First-principles data

## CrGaCu2O4 [#164]
HSE06 results
sizes of the largest moments within atomic spheres (Cr): 2.46 μB

## Ag8Cu [#71]
r2SCAN results
mean Bader basin volume (Cu): 13.6 Å³
mean Bader basin volume (Ag): 17.1 Å³